{"compound": "Si0.5Ge0.5(100)-(2×1), with one F on each dimer atom", "system": "etch step (*Ge)SiF3 + *Ge-F → *Ge + *Ge + SiF4(g) (SiF4 leaving, with a neighbour's F; once the site has reacted with 2 F2), Si site with initial d(Si–F) = 1.56, 1.59, 1.59 Å and d(Si–Ge) = 2.36 Å, 1.22 nm² supercell", "method": "HSE06-D3(BJ)//r²SCAN+rVV10 with a ωB97M-V cluster correction", "remark": "not checked against measurements; one random arrangement of the alloy", "reaction energy to the adsorbed products, before desorption [eV]": -0.47}
{"compound": "amorphous InGaZnO4", "system": "Zn atom (with a share of the trapped electrons; neighbours O at 1.91, 2.04 and 2.12 Å; nearest metal In at 2.48 Å; 2.24 Å from the defect) at interstitial H (charge -1; as a hydroxyl; nearest metals Zn at 2.2 Å, Zn at 2.4 Å, In at 2.8 Å, Ga at 2.9 Å and Zn at 3.1 Å)", "method": "HSE06 on r²SCAN geometries", "remark": "such values missed their lab check; a learned potential made the glass; metals trap two of the electrons, and in HSE06 such forms are almost never as stable as charge +1; includes a lasting rearrangement of the glass; the sign means little, as η is near 1", "⁶⁷Zn C_Q [MHz]": -24.1, "η (EFG)": 0.97}
{"compound": "MoO2Br_ads on molybdenum (110)", "method": "rev-vdW-DF2", "remark": "this method missed its lab check; some starts fell apart, so it may be short-lived", "adsorption energy (negative values indicate binding) [eV]": -5.62, "formation energy ΔEf with respect to solid molybdenum and gaseous HBr, H2O and H2 [eV]": -3.90}
{"compound": "AlN (wurtzite), Dy content 25% of cation sites", "system": "zero pressure, one Al36Dy12N48 SQS", "method": "PBEsol", "remark": "the same calculation in r2SCAN+rVV10 missed its lab check", "squared thickness-mode coupling factor k_t² [%]": 11.8}
{"compound": "the reaction TiI4(g) + 4 SiH4(g) → TiSi2(s) + 2 SiI2(g) + 8 H2(g)", "method": "optB88-vdW//rev-vdW-DF2", "remark": "this method missed its lab check, putting depositions too far uphill", "reaction energy (electronic) [eV]": 2.80, "reaction free energy at 200 °C with each gas at 1 bar [eV]": -0.28, "reaction free energy at 300 °C with each gas at 1 bar [eV]": -0.85, "reaction free energy at 400 °C with each gas at 1 bar [eV]": -1.45}
{"compound": "β-Si3N4(0001) surface with 6.0 NH2 groups and 6.0 NH groups per nm²", "system": "etch step (*N)2(*NH)SiH + HF(g) → (*N)2(*NH)SiF + H2(g) (HF replacing H), cell area 1.50 nm²", "method": "transition-state theory on HSE06-D3(BJ)//r²SCAN+rVV10", "remark": "r2SCAN+rVV10 missed its lab check on barriers", "log10(r/s⁻¹) for barrier crossing per vacant site from the gas at 1 Torr and 25 °C": -16.2, "log10(r/s⁻¹) for barrier crossing per vacant site from the gas at 1 Torr and 250 °C": -8.0, "log10(r/s⁻¹) for barrier crossing per vacant site from the gas at 1 Torr and 600 °C": -3.6, "log10 of the rate constant in s⁻¹ for reaction from the adsorbed state at 25 °C": -14.7, "log10 of the rate constant in s⁻¹ for reaction from the adsorbed state at 250 °C": -2.9, "log10 of the rate constant in s⁻¹ for reaction from the adsorbed state at 600 °C": 3.5}
{"compound": "bare (110) face of RuAl", "system": "Cl atom (bonded to 2 Ru and Al of the surface; one of 3 alike) of reacted GeCl4 (split into ClGe (on Ru) and 3 × Cl (on Al and Ru)), at a coverage of 1.00/nm²", "method": "PBEsol ΔSCF on r²SCAN+rVV10 geometries", "remark": "its lab check passed, but had no case like this; other products may be lower", "Cl 2p3/2 BE (vs. EF, one-point calibration to experiment) [eV]": 199.01}
{"compound": "short-circuited capacitor of tetragonal P4mm BaTiO3(001) with Ru-terminated RuAl(001) electrodes", "system": "16 cation planes thick, ending in TiO2 below and BaO above, CsCl-type RuAl strained to fit the film, abrupt single-domain model, at the top electrode", "method": "RPBE on r²SCAN+rVV10 geometries", "remark": "the same calculation in r2SCAN+rVV10 missed its lab check; the electrode is strained by up to 5.9%; carriers spilled into the film in r2SCAN+rVV10, so barriers and fields reflect a pinned band edge, not the interface; includes any change in the interface's bonding", "ferroelectric modulation of the electron barrier height (polarisation away from minus towards the electrode) [eV]": 0.04}
{"compound": "aqueous acid attack by H3O⁺ on cluster-modeled Ga2O3 (Ga(OH)F(H2O)-OGa(OH)2(H2O)) with hydrolytic Ga-O bond rupture", "system": "hydrolysis in 1 M etchant with 3 extra explicit solvent waters", "method": "ωB97M-V/SMD//B3LYP-D4", "remark": "this method missed its lab check; includes the metal's uptake of water; the metal may hold too few waters; forms with a further bridge, which can be much lower, were left out", "ΔG(separated reactants → reactant complex) at 25 °C [kJ mol⁻¹]": -9.1, "G(TS) − ΣG(isolated reactants) for Ga–O bond cleavage at 25 °C [kJ mol⁻¹]": 27.3, "Gibbs free energy of the product complex relative to the separated reactants at 25 °C [kJ mol⁻¹]": -0.2}
{"compound": "polar orthorhombic (Pca21) Hf0.5Zr0.5O2 with Sc on 6.25% of the cation sites and F on 3.12% of the anion sites", "system": "stress-free, one quasi-random Hf15Zr15Sc2O62F2 cell", "method": "LDA", "remark": "not checked against measurements", "polycrystalline bulk modulus in the Hill approximation [GPa]": 228, "arithmetic mean of the Voigt and Reuss shear moduli [GPa]": 112}
{"compound": "dehydrated amorphous SiO2 surface exposing strained silicon atoms and bearing 1.4 free OH groups per square nanometer", "system": "surface Si atom (bonded to 3 O, and to F of the adsorbate; 1.5 Å below the adsorbate-free surface's top heavy atom) beside reacted SiF4 (split into F3Si (on O) and F (on Si)), at a coverage of 0.69/nm²", "method": "r²SCAN ΔSCF on r²SCAN+rVV10 geometries", "remark": "its lab check passed, but had no case like this; one small patch, and a learned potential made the glass; the surface is metastable, as it has a lower form; other products may be lower", "EB(Si 2p3/2) (adsorbate-free surface E_vac = 0, calibrated to one experimental line) [eV]": 109.38, "Si 2p3/2 CLS relative to the substrate component [eV]": 0.57, "initial-state contribution to the Si 2p3/2 core-level shift relative to the substrate peak [eV]": 0.26, "final-state contribution to the Si 2p3/2 core-level shift relative to the substrate peak [eV]": 0.31}
{"compound": "zinc-blende InAs", "space_group": "F-43m", "method": "PBEsol", "lattice parameter a [Å]": 6.123, "experimental value": "a = 6.06 Å (cubic)"}
{"compound": "B–N bond scission in BN* to give B* and N* on CsCl-structured RuSi(110) with mixed Ru/Si termination", "method": "r²SCAN+rVV10//rev-vdW-DF2", "remark": "not checked against measurements; the surface itself rearranges", "reaction energy relative to isolated adsorbed species, without coadsorbate interactions [eV]": 0.79}
{"compound": "La(NH2)⁻ + NH2 channel of dissociative attachment to La(NH2)2 in the gas phase", "method": "r²SCAN-D4//ωB97X-D3(BJ)", "remark": "not checked against measurements", "thermochemical threshold Eth(0 K) [eV]": 3.20}
{"compound": "CH3CN_ads on iridium (111)", "method": "rev-vdW-DF2", "change in zero-point energy upon adsorption [eV]": 0.03, "q_Bader(ads) [e]": -0.46, "ΔΦ_ads at an area of 1.03 nm² per adsorbate [eV]": -0.49, "wavenumber of the stiffest harmonic adsorbate mode [1/cm]": 3033}
{"compound": "diamond cubic Si", "space_group": "Fd-3m", "system": "Al on Si's site", "method": "DD-RSH-CAM", "remark": "this method missed its lab check", "highest stable charge state [e]": 0.00, "lowest thermodynamically stable charge state [e]": -1}
{"compound": "an O vacancy in amorphous In-Ga-Zn oxide (In:Ga:Zn = 1:4:1)", "system": "174-atom sample no. 1", "method": "r2SCAN", "remark": "a learned potential made the glass; not checked against measurements", "all-O-site mean energy relative to the global minimum found, q = +2, each site only locally optimized [eV]": 2.37, "site-to-site standard deviation of the energy across all O sites, charge state +2, local relaxation only [eV]": 0.93}
{"compound": "amorphous In-Zn-O with In:Zn = 1:3", "system": "O atom (bonded to 3 Zn; to 4 Zn without the defect; 1.62 Å from the defect) at an O vacancy holding two H (charge +2; as one H on metal and a hydroxyl; the missing O was bonded to 1 In and 3 Zn; nearest metals Zn at 1.9 Å, Zn at 1.9 Å, In at 2.4 Å, Zn at 2.5 Å and Zn at 3.0 Å)", "method": "HSE06 on r²SCAN geometries", "remark": "such values missed their lab check; a learned potential made the glass; the sign means little, as η is near 1", "¹⁷O quadrupole coupling constant (C_Q) [MHz]": -3.52}
{"compound": "wurtzite AlN", "system": "silicon-for-nitrogen substitution (SiN), charge 0, spin 1/2, about C1 symmetry, nucleus: N with 4 Al at 1.88 to 1.91 Å, 3.13 Å from the atom with the most spin, mean of 2 alike", "method": "HSE06", "¹⁴N HFC principal value Aii (lowest in magnitude) [MHz]": 9.77, "intermediate-magnitude principal value of the ¹⁴N hyperfine tensor [MHz]": 9.82, "principal ¹⁴N hyperfine coupling constant of largest magnitude [MHz]": 21.2, "core polarisation term of the ¹⁴N isotropic HFCC [MHz]": -3.62}
{"compound": "amorphous multicomponent oxide with In, Ga and Zn cations in a mole ratio of 1:1:2", "system": "Ga atom (bonded to 4 O at 1.81 to 1.94 Å), quenched structure 6, no defects", "method": "r²SCAN with semicore states", "remark": "such values missed their lab check; a learned potential made the glass; the sign means little, as η is near 1", "⁷¹Ga quadrupole coupling C_Q (eQV_zz/h) [MHz]": 22.4}
{"compound": "amorphous Al2O3 film surface carrying 7.2 fluorine atoms per nm²", "system": "reaction Al(C2H5)* + 2 F* → Al vacancy + AlF2(C2H5)(g) at a top Al atom (originally bonded to 2 O and 2 F), 1.11 nm² supercell", "method": "rev-vdW-DF2//r²SCAN+rVV10", "remark": "not checked against measurements; one patch of a glass that a learned potential made; the surface is metastable, as it has a lower form", "energy required for desorption of the etch product [eV]": 2.68}
{"compound": "dissociation of adsorbed BBB into adsorbed B2 and B on Rh(111)", "method": "harmonic transition-state theory on r²SCAN+rVV10//rev-vdW-DF2", "remark": "the same calculation in rev-vdW-DF2 missed its lab check on barriers; the slab's lower magnetic state isn't used", "log10 of the forward rate coefficient in s⁻¹ at 200 °C": 6.6, "log10 of the forward rate coefficient in s⁻¹ at 300 °C": 7.7, "log10 of the forward rate coefficient in s⁻¹ at 400 °C": 8.5, "log10 of the reverse rate coefficient in s⁻¹ per surface site at 300 °C, for unit coverages of the reacting species": 7.9}
{"compound": "wurtzite GaN with Gd on 8.33% of the cation sites", "system": "(0001) film at -1% biaxial strain, one quasi-random Ga44Gd4N48 cell, lowest unconstrained path found for polarization reversal in 48 formula units", "method": "PBEsol", "remark": "not checked against measurements", "activation barrier for ferroelectric switching [meV per formula unit]": 96.4}
{"compound": "Cu impurity at the (11-22) symmetric tilt boundary with [1-100] tilt axis in hexagonal close-packed Ru", "system": "solute coverage of one atom per 0.95 nm²", "method": "PBEsol", "remark": "the same calculation in r2SCAN missed its lab check", "segregation energy at the preferred site with respect to the substitutional position in bulk Ru (negative = exothermic) [eV]": -0.27}